When Rb₉Pt₂C₄I₅ (C2/m) is calculated with r²SCAN+rVV10, the net magnetic moment μ is 0.00 μ_B/atom.

We ran r²SCAN on SrMo₂O₆ (P2₁/c) and found that its crystal density is 4.90 g/cm3, its decomposition energy (negative if stable) is 117 meV atom⁻¹ and its cohesive energy of the solid is 5.78 eV per atom.

When NbCrP₃ (C2/m) is calculated with r²SCAN+rVV10, the crystal density is 5.15 g/cm3, the decomposition energy (negative if stable) is 130 meV atom⁻¹, the cohesive energy of the solid is 4.82 eV per atom and the density of states at the Fermi energy is 0.29 per eV per atom.

We ran r²SCAN+rVV10 on the (110) surface of Tl4In2Se5 (P4132) (remark: perhaps lowered by a distortion) and found that its E_surf is 0.36 J/m².

When SrAcFe₃O₇ (P2₁) is calculated with r²SCAN, the formation energy is -2.40 eV per atom.

We ran r²SCAN with independent particles and HSE06's gap, where absorption reaches 1 per μm on fergusonite YNbO₄ (C2/c) (gap: HSE06, wavelength: 589, thickness: 500) (remark: by direct transitions alone, 0.15 eV above the indirect gap) and found that its E(α = 1 μm⁻¹) is 5.39 eV.

We ran the learned potential PET-MAD, at its own relaxed structure and not DFT's on Zr₃Cu₅ (Cmcm) and found that its volume V after geometry optimisation with a machine-learned force field is 15.93 A^3/atom, its formation energy ΔE_f with structures relaxed and evaluated by a machine-learned interatomic potential is -0.127 eV per atom and its ΔE_MLIP vs. competing phases (all phases MLIP-relaxed) is 58 meV atom⁻¹.

When Ba₃NiTe₄ (Cmcm) is calculated with r²SCAN (remark: the magnetic order is undecided), the largest site-resolved magnetic moment is 0.30 μB, the net magnetization is 0.01 T, the abs(P(E_F)) is 3 % and the energy change from FM to the most stable non-FM ordering is 0.0 meV per magnetic atom.

When InAlO₃ (C2/m) is calculated with r²SCAN, the volume per atom is 11.8 A^3/atom.

When AlSbSiO₆ (P312) is calculated with r²SCAN+rVV10, the computed energy band gap is 4.02 eV.

When Co₂VGe (Fm3̄m) is calculated with r²SCAN, the K_0 is 222 GPa.

When Cu₂ZnMnIn₂O₆ (Pm) is calculated with G₀W₀@HSE06, the smallest direct QP gap between same-spin bands from one-shot GW on HSE06 is 2.23 eV, the energy separation between spin-up and spin-down conduction band minima from one-shot GW on HSE06 is 0.00 eV, the bandgap from single-shot GW on top of HSE06 is 2.03 eV and the valence band edge spin splitting (HSE06+G0W0) is 0.00 eV.

We ran r²SCAN on Sc₆Ir₂B (Fm3̄m) and found that its net magnetic moment μ is 0.00 μ_B/atom.

We ran r²SCAN+rVV10 on Zn₄In₂AsPTe₄ (Pmm2) and found that its formation energy is -0.46 eV per atom.

We ran r²SCAN+rVV10 on GaSnO₂ (C2/m) and found that its formation energy is -1.66 eV per atom.

We ran r²SCAN on YCo₄Al₈ (I4/mmm) (remark: not an altermagnet) and found that its transport spin polarization for the optimal current direction is 0.00 %, its maximum altermagnetic spin splitting is 0.00 eV and its average altermagnetic spin splitting is 0.000 eV.

We ran spin-polarised G₀W₀@HSE06 (with r²SCAN+U's spin-orbit coupling added) on MgSn₂VO₆ (R3̄) and found that its exchange splitting of the conduction band minimum from G0W0 on top of HSE06 including spin-orbit coupling is 0.00 eV, its SOC-corrected G₀W₀ bandgap (HSE06 starting point) is 1.64 eV and its onset of unoccupied d states measured from E_C (G0W0+SOC, HSE06 starting point) is 4.05 eV.

We ran r²SCAN+U+rVV10 on MoF₄ (I4/m) and found that its shear modulus is 31 GPa and its Young's modulus is 75 GPa.

We ran r²SCAN on Au₂GaSi₂ (P6₃/mmc) and found that its crystal density is 9.54 g/cm3, its decomposition energy (negative if stable) is 152 meV atom⁻¹, its cohesive energy of the solid is 3.75 eV per atom and its density of states at the Fermi energy is 0.32 per eV per atom.

When LaAl₃Te₆ (P2) is calculated with r²SCAN+rVV10, the net magnetic moment μ is 0.00 μ_B/atom.

We ran r²SCAN on Fe₄Co₄C (I4/mmm) and found that its largest site-resolved magnetic moment is 3.24 μB, its net magnetization is 2.20 T, its abs(P(E_F)) is 55 % and its energy change from FM to the most stable non-FM ordering is 209 meV per magnetic atom.

When Mg2CrWO6 (P1) is calculated with r²SCAN+U, the largest site-resolved magnetic moment is 2.45 μB, the net magnetization is 0.00 T and the energy change from FM to the most stable non-FM ordering is -17 meV per magnetic atom.

When Ca₂SnSiTe₆ (P1̄) is calculated with r²SCAN, the volume per atom is 34.2 A^3/atom.

When Ca₂Fe₂TaN₅ (Pca2₁) is calculated with r²SCAN, the volume per atom is 14.0 A^3/atom.